Calculated properties

Within transition-state theory on r2SCAN+rVV10, one triplet O2 molecule in fluorosilicate glass (SiOF) with 7 atomic percent fluorine (model composition Si₃₆F₈O₆₈) (at one cell's bottleneck, centred 2.51 Å from the nearest atom of the undisturbed glass, closest contact O to F 2.64 Å) (remark: not checked against measurements; the glass is a bond-switching model; the search can miss sites where the gas takes an electron or reacts; uncertain by an order of magnitude or more; a real film may be far more permeable) is found to have a log10 permeability coefficient (mol m⁻¹ s⁻¹ Pa⁻¹) for that cell at 25 °C, dilute gas of -15.2, a log10 permeability coefficient (mol m⁻¹ s⁻¹ Pa⁻¹) for that cell at 200 °C, dilute gas of -15.0, a log10 permeability coefficient (mol m⁻¹ s⁻¹ Pa⁻¹) for that cell at 400 °C, dilute gas of -14.8 and a log10 permeability coefficient (mol m⁻¹ s⁻¹ Pa⁻¹) for that cell at 900 °C, dilute gas of -14.5.
the gas-phase dissociative electron attachment e⁻ + tBuCHO → (CH3)2CCHO⁻ + CH3 (parent molecule: 2,2-dimethylpropanal) was studied in B2GP-PLYP-D3(BJ)//ωB97X-D3(BJ) (remark: not checked against measurements), where its thermochemical threshold at 0 K equals 1.69 eV.
Within DFT-r2SCAN, the V_La defect in tetragonal LaSi₂ (lanthanum disilicide) [I4₁/amd] (remark: this method missed its lab check on diffusion in compounds; a lower path may exist) is found to have a migration barrier perpendicular to the c axis of 3.33 eV, an activation energy for diffusion in the basal plane (formation + migration), stoichiometric crystal at 300 °C of 4.08 eV, a migration energy Em (∥ c) of 3.33 eV and a c-axis diffusion activation energy Q, E_f + Em, stoichiometric composition at 300 °C of 4.08 eV.
The ligand transfer F* + SiCl4 → Cl* + SiFCl3, which hands Cl to a top Y atom (originally bonded to 8 F) on YF₃(010) (1.66 nm² cell) was studied in HSE06-D3(BJ)//r2SCAN+rVV10 (remark: r2SCAN+rVV10 missed its lab check on barriers), where its activation energy from the adsorbed state equals 0.72 eV, its ETS − E_separated reactants equals 0.12 eV, its backward barrier from the adsorbed product state equals 1.12 eV and its overall energy barrier, desorption included (largest energy rise from any state to any later state) equals 0.72 eV.
Zn on W's site in 2H-WSe2 [P63/mmc] was studied in DD-RSH-CAM, where its nearest-neighbour distance dNN of Zn (neighbour: Se), charge +1 equals 2.54 Å, its Zn off-site displacement, q = +1 equals 0.25 Å, its nearest-neighbour distance dNN of Zn (neighbour: Se), charge 0 equals 2.58 Å, its Zn off-site displacement, q = 0 equals 0.14 Å, its nearest-neighbour distance dNN of Zn (neighbour: Se), charge -1 equals 2.56 Å and its Zn off-site displacement, q = -1 equals 0.12 Å.
Within DFT-r2SCAN, a vacancy of O in cubic Y2O3 [Ia-3] (charge +2) (remark: such values missed their lab check) is found to have an initial-state EB(defective) − EB(pristine) for O 1s, averaged over 2 atoms 2.7 Å from the defect center of 0.83 eV, an initial-state O 1s BE shift vs. pristine bulk (one atom at 2.8 Å from the defect center, lower-valued of 2 distinct environments there) of 0.74 eV, an initial-state O 1s core-level binding energy shift relative to the pristine crystal for an atom 2.8 Å from the defect center (higher value of 2 inequivalent site types at that distance) of 0.85 eV, an initial-state chemical shift of the oxygen 1s binding energy for one atom 2.9 Å from the centre of the defect, referenced to the perfect lattice of 0.85 eV, an initial-state EB(defective) − EB(pristine) for O 1s, averaged over 4 atoms 3.5 Å from the defect center of 0.57 eV and an initial-state EB(defective) − EB(pristine) for O 1s, averaged over 2 atoms 3.7 Å from the defect center of 0.52 eV.
An O atom (bonded to 3 In; 3.26 Å from the defect) at an O vacancy holding two H (charge 0; as two H on metals; the missing O was bonded to 3 In and 1 Zn; nearest metals In at 2.1 Å, In at 2.2 Å, Zn at 2.3 Å, In at 3.1 Å and In at 3.2 Å) in amorphous multicomponent oxide with In, Ga and Zn cations in a mole ratio of 10:1:1 was studied in DFT-r2SCAN (remark: not checked against measurements; a learned potential made the glass; with the core hole its sign may differ), where its O 1s BE shift (initial state only) vs. mean O BE of the defect-free film equals -0.14 eV and its O 1s binding energy shift in the initial-state approximation, relative to the same atom without the defect equals -0.24 eV.
The As_O defect in bixbyite indium sesquioxide (charge +1, As relaxed off the site, no free-carrier scattering) was studied in r2SCAN + T-matrix and Boltzmann transport (remark: this method missed its lab check on dopants that give free carriers; the defect's scattering is probably a little low), where its κL at room temperature with 1 × 10¹⁷ defects/cm³ equals 13.4 W m⁻¹ K⁻¹, its lattice thermal conductivity at room temperature for a defect concentration of 1 × 10¹⁸ cm⁻³ equals 13.3 W m⁻¹ K⁻¹, its 300 K lattice thermal conductivity at a defect density of 1E19 cm-3 equals 12.7 W m⁻¹ K⁻¹ and its κL at room temperature with 1 × 10²⁰ defects/cm³ equals 9.63 W m⁻¹ K⁻¹.
the reaction NH3* + I* → NH2* + HI* on Al/Ir-terminated IrAl(110) was studied in optB88-vdW//rev-vdW-DF2 (remark: the same calculation in rev-vdW-DF2 missed its lab check), where its reaction barrier referenced to the separately adsorbed reactants equals 1.67 eV.
substitutional Al at the Ir site 0.6 Å below the Si-terminated IrSi(011) surface (axes b < a < c, Al relaxes off the site) was studied in r2SCAN+rVV10 on rescaled rev-vdW-DF2 geometries (remark: the same calculation in rev-vdW-DF2 missed its lab check on pure metals; reference state: a whole plane shifted sideways, so it may depend on the slab's size), where its segregation energy E_seg with respect to the same type of site at a depth of 3.5 Å (negative if this site is favoured) equals 0.22 eV.
Within DFT-r2SCAN, an O atom (bonded to 1 In, 1 Ga and 1 Zn; 3.27 Å from the defect) at interstitial H (charge +1; as a hydroxyl; nearest metals In at 2.6 Å, In at 2.7 Å, In at 2.7 Å, Zn at 2.8 Å and Ga at 3.2 Å) in amorphous multicomponent oxide with In, Ga and Zn cations in a mole ratio of 2:1:1 (remark: not checked against measurements; a learned potential made the glass; without the cell's charged background, about 0.2 eV higher per unit of positive charge; with the core hole its sign may differ) is found to have an O 1s BE shift (initial state only) vs. mean O BE of the defect-free film of 0.15 eV and an O 1s binding energy shift in the initial-state approximation, relative to the same atom without the defect of 0.09 eV.
Ca/Hf co-substituted wurtzite Al₀.₆₇Sc₀.₃₃N with cation-site fractions of 2.08% Ca and 2.08% Hf (stress-free, one quasi-random Al30Sc16HfCaN48 cell) was studied in DFT-PBEsol, where its ε11^S (static, ⊥ c) equals 10.18 and its clamped static relative permittivity along the c axis equals 14.44.
missing O atom with 2 H atoms added, near the boundary of amorphous HfO₂ on amorphous InGaZn₄O₇ (6.7 Å into the amorphous InGaZn4O7 from interface 1) was studied in DFT-HSE06 (remark: one site in one model; one charge is only metastable; the glass itself may hold the carrier; the passivant doesn't stay bonded at the defect; includes a wider rearrangement of the stack; this method missed its lab check), where its +4/+2 trap level above the valence band edge of amorphous InGaZn₄O₇ equals 2.49 eV.
the bond scission of adsorbed SiClCH₂CHCH₂ that gives CH₂CHCH₂* and SiCl* on the Si-terminated (111) surface of NiSi₂ was studied in r2SCAN+rVV10//rev-vdW-DF2 (remark: not checked against measurements), where its ΔEr (each adsorbed species calculated separately) equals 0.57 eV.
An O atom (bonded to 2 Ga and 1 Zn; 3.52 Å from the defect) at interstitial H (charge -1; as H on metal; nearest metals Ga at 1.6 Å, Ga at 1.7 Å, Ga at 2.9 Å, Ga at 3.1 Å and Ga at 3.2 Å) in amorphous multicomponent oxide with In, Ga and Zn cations in a mole ratio of 1:4:1 was studied in DFT-r2SCAN (remark: such values missed their lab check; a learned potential made the glass; usually not the lowest form at this charge; the sign means little, as η is near 1), where its ¹⁷O quadrupolar coupling constant C_Q equals -4.79 MHz and its quadrupole asymmetry parameter η equals 0.95.
An O atom (bonded to 1 Ga and 3 Zn; 3.41 Å from the defect) at an O vacancy (charge 0; the missing O was bonded to 2 Ga and 1 Zn; nearest metals Ga at 1.4 Å, Ga at 1.6 Å, Zn at 2.2 Å, Ga at 3.3 Å and In at 3.3 Å) in low-density amorphous InGaZnO₄ (5.24 g/cm³) was studied in DFT-r2SCAN (remark: such values missed their lab check; a learned potential made the glass), where its ¹⁷O quadrupolar coupling constant C_Q equals 2.26 MHz and its quadrupole asymmetry parameter η equals 0.50.
A C atom (in C6H18N3Sn; bonded to 3 H and N; one of 6 alike) of reacted Sn(NMe2)4 (split into C6H18N3Sn (on Co and Si) and C2H6N (on Si)) on bare CoSi2(111), ending in a Si-Co-Si trilayer (coverage 0.91 per nm²) was studied in r2SCAN ΔSCF on r2SCAN+rVV10 geometries (remark: its lab check passed, but had no case like this; other products may be lower), where its BE(C 1s) relative to the Fermi edge with single-line experimental calibration equals 285.56 eV.
Within harmonic free energies on rev-vdW-DF2, Mo/N-terminated β-Mo₂N(001) with an adsorbed layer of NH₃ (1.08 nm² cell) (remark: not checked against measurements; rough, and ignores reactions) is found to have a thermodynamic equilibrium coverage (T = 200 °C, p = 10 Pa NH₃) of 0.9 per nm², a thermodynamic equilibrium coverage (T = 300 °C, p = 10 Pa NH₃) of 0.0 per nm² and a thermodynamic equilibrium coverage (T = 400 °C, p = 10 Pa NH₃) of 0.0 per nm².
Within ωB97M-V without VV10//ωB97X-D3(BJ), gaseous Ta(CF3)F4 (name: tetrafluoro(trifluoromethyl)tantalum) (remark: not checked against measurements) is found to have an average static electronic dipole polarizability of 8.33 Å3.
Within DFT-r2SCAN, RuSi [Pm-3m] (in tension along [110], other stresses relaxed) is found to have a lateral strain in the [001] direction at 1% elongation of -0.1 %, a lateral strain in the [001] direction at 2.5% elongation of -0.2 % and a lateral strain in the [001] direction at 5% elongation of -0.4 %.
the anatase modification of TiO₂ ((001) film clamped to the lattice of SrVO3, space group I41/amd, the ideal anatase cell's axes a ≤ b) was studied in DFT-PBEsol (remark: the same calculation in r2SCAN+rVV10 missed its lab check; r2SCAN+rVV10 missed a lab check of how strain shifts anatase's soft mode), where its soft-mode frequency along the a axis equals 197 1/cm, its soft phonon frequency for polarization along b equals 197 1/cm, its ω_soft (E ∥ c) equals 335 1/cm, its Δε_soft/ε_ion along a equals 0.91, its soft-mode share of the b-axis lattice permittivity equals 0.91 and its ratio of the soft-mode dielectric strength to the ionic permittivity along c equals 1.
The reaction Si-O + NH3 → Si-NH2 + H-O of one molecule with one Si-O bond in organosilicate glass (SiCOH) with one methyl group to each Si (modelled as Si22C22O33H66) (at the bond with the lowest transition state found) was studied in r2SCAN on r2SCAN+rVV10 geometries (remark: barely checked against measurements; the glass is a bond-switching model; probably about 0.2 eV too low, to judge by coupled cluster on molecules), where its energy barrier relative to the most stable pre-reaction complex at the bond equals 1.17 eV.
regular Al-O bond near the a-Al₂O₃/a-In₃GaZn₂O₈ interface (2.8 Å into the amorphous Al2O3 from interface 2, total charge 0, reaction: among the atoms of Al-O + HF, a step that breaks O-Al, Al-O, Al-O and O-H and forms Al-O, Al-O and O-H) was studied in HISS (remark: one path at one site in one model; a more direct path may be much lower; more than one step, with one saddle converged; not checked against measurements), where its apparent reaction barrier measured from the isolated neutral site and gaseous HF equals 0.57 eV.
Within HISS, the W_Hf defect in monoclinic HfZrO₄ (hafnium zirconate) [Pc] (net spin 0 μB at charge +2 and 1 μB at charge +1) (remark: from an extrapolated curve; such barriers missed their lab check, and real ones can be far lower) is found to have a classical activation energy for electron capture at charge +2, from the CC diagram of 1.11 eV.
Within DFT-PBEsol, the band of the wag of NH2 bonded to two Si (one mode per cell) at the reacting site before the step N-MoF5* + N2H4 → N-MoF4(NHNH2)* + HF (earlier: MoF6 binds at N-H and loses F as HF; one surface proton had also moved) on β-Si₃N₄(0001) with surface densities of 6.0 nm⁻² for NH₂ and 6.0 nm⁻² for NH (1.5 nm² cell) (remark: not checked against measurements; rough, from few k-points) is found to have an IR intensity per cell summed over both in-plane directions of 240 km/mol.
the gas-phase dissociative electron attachment e⁻ + Zr(NCO)(OMe)3 → Zr(NCO)(OMe)2⁻ + OCH3 was studied in r2SCAN-D4//ωB97X-D3(BJ) (remark: not checked against measurements), where its thermochemical threshold at 0 K equals 4.20 eV.
Within DD-PBE0 on HSE06 geometries, the (Al_Si–Niᵢ) defect complex in diamond cubic elemental silicon (charge 0, spin 1/2, about Cs symmetry) is found to have a total spin-up minus spin-down population of the Al atoms of 0.10 electrons, a total spin-up minus spin-down population of the Ni atoms of 0.26 electrons and a total spin-up minus spin-down population of the Si atoms of 0.64 electrons.
Within HSE06 (partly with r2SCAN force constants) + T-matrix and Boltzmann transport, the Nb_Ge defect in zincblende GeSi (ordered model, charge -1, 2 unpaired electrons, no free-carrier scattering, 1e20 defects/cm³) (remark: the same calculation in r2SCAN missed its lab check on dopants that give free carriers; leaves out scattering by the defect's spin or reorientation; from a small supercell, whose images affect the defect strongly; the real, disordered material conducts heat much less well) is found to have a mean phonon relaxation rate due to defect scattering at 0.5 THz of 0.037 ns⁻¹, a mean phonon relaxation rate due to defect scattering at 1 THz of 0.63 ns⁻¹, a mean phonon relaxation rate due to defect scattering at 1.5 THz of 4.0 ns⁻¹, a mean phonon relaxation rate due to defect scattering at 2 THz of 25 ns⁻¹, a mean phonon relaxation rate due to defect scattering at 3 THz of 140 ns⁻¹ and a mean phonon relaxation rate due to defect scattering at 4 THz of 75 ns⁻¹.
Within a collision-limit estimate on r2SCAN-D4//PBE0-D3(BJ), the gas-phase reaction BiH2(OSiMe3) → BiH2 + OSiMe3 (remark: not checked against measurements) is found to have a log10 of an upper bound on the high-pressure rate constant in s⁻¹ at 200 °C of -12.4, a log10 of an upper bound on the high-pressure rate constant in s⁻¹ at 300 °C of -7.0 and a log10 of an upper bound on the high-pressure rate constant in s⁻¹ at 400 °C of -3.2.
Cu on Ga's site in wurtzite GaN [P63mc] (charge -1, 1 unpaired electron, no free-carrier scattering, 1e20 defects/cm³, averaged over directions) was studied in r2SCAN + T-matrix and Boltzmann transport (remark: this method missed its lab check on dopants that give free carriers; the defect's scattering is probably a little low; leaves out scattering by the defect's spin or reorientation), where its reduction in lattice thermal conductivity at room temperature equals 69 % and its extra thermal resistivity at room temperature equals 9.4 m K/kW.
The Si_Au defect in fcc gold was studied in DFT-PBEsol (remark: this method missed its lab check), where its ΔEf at a hydrostatic volume change ΔV/V0 = -1.5% equals -28 meV, its ΔEf at a hydrostatic volume change ΔV/V0 = +1.5% equals 24 meV, its formation energy shift under -2% in-plane biaxial strain on (111) equals -95 meV, its formation energy shift under +2% in-plane biaxial strain on (111) equals -45 meV, its strain-induced shift in formation energy, uniaxial stress along [100], ε = -1% equals -8 meV and its strain-induced shift in formation energy, uniaxial stress along [100], ε = +1% equals -6 meV.
Within DFT-r2SCAN, a Ga atom (bonded to 5 O; 3.81 Å from the defect) at an O vacancy holding two H (charge 0; as two H on metals; the missing O was bonded to 4 In; nearest metals In at 2.1 Å, In at 2.2 Å, In at 2.6 Å, In at 2.6 Å and In at 3.3 Å) in amorphous multicomponent oxide with In, Ga and Zn cations in a mole ratio of 4:2:3 (remark: such values missed their lab check; a learned potential made the glass) is found to have a ⁷¹Ga QCC (C_Q) of -20.1 MHz and a quadrupole asymmetry parameter η of 0.49.